Simulation summary

When La2SrO4 (I-42d) is calculated with a learned potential, on a structure that the potential relaxed and DFT didn't, the volume by a learned potential, on a structure that it relaxed and DFT didn't is 15.07 Å³ per atom, the formation energy by a learned potential, on a structure that it relaxed and DFT didn't is -3.497 eV per atom and the energy above rivals by a learned potential, on a structure that it relaxed and DFT didn't is 61 meV per atom.
We ran a learned potential, on a structure that the potential relaxed and DFT didn't on Cs2TeO3 (P31m) and found that its volume by a learned potential, on a structure that it relaxed and DFT didn't is 23.83 Å³ per atom, its formation energy by a learned potential, on a structure that it relaxed and DFT didn't is -1.626 eV per atom and its energy above rivals by a learned potential, on a structure that it relaxed and DFT didn't is 60 meV per atom.
We ran a learned potential, on a structure that the potential relaxed and DFT didn't on In4Pd5 (P4/m) and found that its volume by a learned potential, on a structure that it relaxed and DFT didn't is 17.76 Å³ per atom, its formation energy by a learned potential, on a structure that it relaxed and DFT didn't is -0.495 eV per atom and its energy above rivals by a learned potential, on a structure that it relaxed and DFT didn't is 139 meV per atom.
We ran a learned potential, on a structure that the potential relaxed and DFT didn't on BeY3SiPS6 (P6_3) and found that its volume by a learned potential, on a structure that it relaxed and DFT didn't is 20.11 Å³ per atom, its formation energy by a learned potential, on a structure that it relaxed and DFT didn't is -1.741 eV per atom and its energy above rivals by a learned potential, on a structure that it relaxed and DFT didn't is 76 meV per atom.
When Li9Ge2 (C2/m) is calculated with a learned potential, on a structure that the potential relaxed and DFT didn't, the volume by a learned potential, on a structure that it relaxed and DFT didn't is 15.44 Å³ per atom, the formation energy by a learned potential, on a structure that it relaxed and DFT didn't is -0.282 eV per atom and the energy above rivals by a learned potential, on a structure that it relaxed and DFT didn't is 23 meV per atom.
When GeS2O7 (P21) is calculated with a learned potential, on a structure that the potential relaxed and DFT didn't, the volume by a learned potential, on a structure that it relaxed and DFT didn't is 13.27 Å³ per atom, the formation energy by a learned potential, on a structure that it relaxed and DFT didn't is -1.360 eV per atom and the energy above rivals by a learned potential, on a structure that it relaxed and DFT didn't is 112 meV per atom.
We ran a learned potential, on a structure that the potential relaxed and DFT didn't on GaBe2BS5 (P1) and found that its volume by a learned potential, on a structure that it relaxed and DFT didn't is 15.94 Å³ per atom, its formation energy by a learned potential, on a structure that it relaxed and DFT didn't is -0.936 eV per atom and its energy above rivals by a learned potential, on a structure that it relaxed and DFT didn't is 41 meV per atom.
We ran a learned potential, on a structure that the potential relaxed and DFT didn't on Li3RhO3 (R-3m) and found that its volume by a learned potential, on a structure that it relaxed and DFT didn't is 8.93 Å³ per atom, its formation energy by a learned potential, on a structure that it relaxed and DFT didn't is -1.615 eV per atom and its energy above rivals by a learned potential, on a structure that it relaxed and DFT didn't is 114 meV per atom.
When HfCo3B (P4/mbm) is calculated with a learned potential, on a structure that the potential relaxed and DFT didn't, the volume by a learned potential, on a structure that it relaxed and DFT didn't is 11.21 Å³ per atom, the formation energy by a learned potential, on a structure that it relaxed and DFT didn't is -0.435 eV per atom and the energy above rivals by a learned potential, on a structure that it relaxed and DFT didn't is 26 meV per atom.
When Ba2Ge5S12 (P1) is calculated with a learned potential, on a structure that the potential relaxed and DFT didn't, the volume by a learned potential, on a structure that it relaxed and DFT didn't is 23.55 Å³ per atom, the formation energy by a learned potential, on a structure that it relaxed and DFT didn't is -0.891 eV per atom and the energy above rivals by a learned potential, on a structure that it relaxed and DFT didn't is 48 meV per atom.
When TiRhLiO4 (Pmc2_1) is calculated with a learned potential, on a structure that the potential relaxed and DFT didn't, the volume by a learned potential, on a structure that it relaxed and DFT didn't is 10.14 Å³ per atom, the formation energy by a learned potential, on a structure that it relaxed and DFT didn't is -2.224 eV per atom and the energy above rivals by a learned potential, on a structure that it relaxed and DFT didn't is 37 meV per atom.
When TiRhNaO4 (Cmc2_1) is calculated with a learned potential, on a structure that the potential relaxed and DFT didn't, the volume by a learned potential, on a structure that it relaxed and DFT didn't is 10.36 Å³ per atom, the formation energy by a learned potential, on a structure that it relaxed and DFT didn't is -2.131 eV per atom and the energy above rivals by a learned potential, on a structure that it relaxed and DFT didn't is 46 meV per atom.
When Na6Si2O7 (C2) is calculated with a learned potential, on a structure that the potential relaxed and DFT didn't, the volume by a learned potential, on a structure that it relaxed and DFT didn't is 12.61 Å³ per atom, the formation energy by a learned potential, on a structure that it relaxed and DFT didn't is -2.436 eV per atom and the energy above rivals by a learned potential, on a structure that it relaxed and DFT didn't is 63 meV per atom. Experiment gives Na6Si2O7 (phase not stated) a formation enthalpy of -3632 kJ/mol (298 K).
We ran a learned potential, on a structure that the potential relaxed and DFT didn't on V2CrO7 (P1) and found that its volume by a learned potential, on a structure that it relaxed and DFT didn't is 15.49 Å³ per atom, its formation energy by a learned potential, on a structure that it relaxed and DFT didn't is -2.145 eV per atom and its energy above rivals by a learned potential, on a structure that it relaxed and DFT didn't is 84 meV per atom.
We ran a learned potential, on a structure that the potential relaxed and DFT didn't on NaFe4GeO8 (F-43m) and found that its volume by a learned potential, on a structure that it relaxed and DFT didn't is 10.88 Å³ per atom, its formation energy by a learned potential, on a structure that it relaxed and DFT didn't is -1.692 eV per atom and its energy above rivals by a learned potential, on a structure that it relaxed and DFT didn't is 140 meV per atom.
When NiLi2Si2 (R-3m) is calculated with a learned potential, on a structure that the potential relaxed and DFT didn't, the volume by a learned potential, on a structure that it relaxed and DFT didn't is 11.70 Å³ per atom, the formation energy by a learned potential, on a structure that it relaxed and DFT didn't is -0.284 eV per atom and the energy above rivals by a learned potential, on a structure that it relaxed and DFT didn't is 73 meV per atom.
We ran a learned potential, on a structure that the potential relaxed and DFT didn't on NbLiN2 (R-3m) and found that its volume by a learned potential, on a structure that it relaxed and DFT didn't is 10.25 Å³ per atom, its formation energy by a learned potential, on a structure that it relaxed and DFT didn't is -0.971 eV per atom and its energy above rivals by a learned potential, on a structure that it relaxed and DFT didn't is 32 meV per atom.
When WMg2KO5F (Immm) is calculated with a learned potential, on a structure that the potential relaxed and DFT didn't, the volume by a learned potential, on a structure that it relaxed and DFT didn't is 13.05 Å³ per atom, the formation energy by a learned potential, on a structure that it relaxed and DFT didn't is -2.747 eV per atom and the energy above rivals by a learned potential, on a structure that it relaxed and DFT didn't is 81 meV per atom.
We ran a learned potential, on a structure that the potential relaxed and DFT didn't on Cs2ZrTeO6 (Fm-3m) and found that its volume by a learned potential, on a structure that it relaxed and DFT didn't is 14.02 Å³ per atom, its formation energy by a learned potential, on a structure that it relaxed and DFT didn't is -2.075 eV per atom and its energy above rivals by a learned potential, on a structure that it relaxed and DFT didn't is 197 meV per atom.
We ran a learned potential, on a structure that the potential relaxed and DFT didn't on CsC8P (C2/m) and found that its volume by a learned potential, on a structure that it relaxed and DFT didn't is 17.13 Å³ per atom, its formation energy by a learned potential, on a structure that it relaxed and DFT didn't is -0.020 eV per atom and its energy above rivals by a learned potential, on a structure that it relaxed and DFT didn't is 93 meV per atom.
When Cd3Cu4Sm4Li13 (Cmmm) is calculated with a learned potential, on a structure that the potential relaxed and DFT didn't, the volume by a learned potential, on a structure that it relaxed and DFT didn't is 20.04 Å³ per atom, the formation energy by a learned potential, on a structure that it relaxed and DFT didn't is -0.071 eV per atom and the energy above rivals by a learned potential, on a structure that it relaxed and DFT didn't is 65 meV per atom.
When Na2SiTeO6 (R-3) is calculated with a learned potential, on a structure that the potential relaxed and DFT didn't, the volume by a learned potential, on a structure that it relaxed and DFT didn't is 9.54 Å³ per atom, the formation energy by a learned potential, on a structure that it relaxed and DFT didn't is -1.932 eV per atom and the energy above rivals by a learned potential, on a structure that it relaxed and DFT didn't is 163 meV per atom.
We ran a learned potential, on a structure that the potential relaxed and DFT didn't on NaBTeO5 (C2/m) and found that its volume by a learned potential, on a structure that it relaxed and DFT didn't is 10.40 Å³ per atom, its formation energy by a learned potential, on a structure that it relaxed and DFT didn't is -1.743 eV per atom and its energy above rivals by a learned potential, on a structure that it relaxed and DFT didn't is 94 meV per atom.
We ran a learned potential, on a structure that the potential relaxed and DFT didn't on MgBiO2Cl (P4mm) and found that its volume by a learned potential, on a structure that it relaxed and DFT didn't is 17.61 Å³ per atom, its formation energy by a learned potential, on a structure that it relaxed and DFT didn't is -1.986 eV per atom and its energy above rivals by a learned potential, on a structure that it relaxed and DFT didn't is 44 meV per atom.